DFT results

HSE06 predicts that NbTaSi2C4 [#156] (uniaxial strain ∥ [11-20]: -2.4%) has a calculated energy gap of 0.0 eV.